DFT results

Formula & Symmetry & Case & Functional & Remark & Result \\
\hline
pyrite PdN2 & Pa-3 & (110) surface, 6.9 Å film & HSE06 & doubtful: a label or description may not fit the structure that was computed & E_vac − EF 4.8 eV \\
ZnVO3 & P-1 & (001) surface, 15.0 Å film & PET-OMat-S (machine-learned potential) & - & surface energy γ 0.5 J m-2 \\
HfNi4 & I4/m & - & SevenNet-l3i5 (machine-learned potential) & - & second-order elastic constant C44 78.09 GPa; Poisson's ratio (Voigt–Reuss–Hill average) 0.370; polycrystalline longitudinal sound velocity 4.838 km s⁻¹; aggregate shear-wave velocity VS 2.198 km s⁻¹; Debye temperature ΘD from the average sound velocity 317.3 K \\
YB₄ (yttrium boride) & P4/mbm & Ta(Y), 1 in 8 & PET-OMat-S (machine-learned potential) & - & substitutional energy 3.7 eV \\
quaternary Heusler MnRhCoSn & F4̄3m & (110) face, 8.6 Å film & PBEsol & - & net magnetization 1.2 μ_B/atom \\
Ta₅W₃ intermetallic & P4/mmm & (110) face, 9.1 Å film & optB88-vdW & - & electronic DOS in a window of about ±0.2 eV centered on the Fermi energy 0.915 states/eV per atom \\
La₂AsBi & R3̄m & S(Bi), 1 in 7 & r2SCAN & - & substitutional energy -2.3 eV \\
Ti3AlC2 & P63/mmc & Na substituting for Ti (3-fold site), 1 in 24 & r2SCAN & - & substitutional energy 4.9 eV \\